Computed values

| Compound | Symmetry | Theory | m_e* [m₀] |
|---|---|---|---|
| rhombohedral Rh3Tl2LiF12 | R-3m | r²SCAN | 7.20 |